short-circuited Ir(111)/wurtzite Al₀.₆₇Sc₀.₃₃N(0001)/Ir(111) capacitor, 8 cation planes thick, ordered alloy with zigzag chains of the rarer cation, fcc Ir strained to fit the film, abrupt single-domain model, polarized from bottom to top, with one N moved from the film's outermost layer into the electrode at the bottom interface, one per 55 Å², neutral cell / PBEsol on r2SCAN+rVV10 geometries (remark: not checked against measurements) / N transfer energy from the film into the electrode 2.54 eV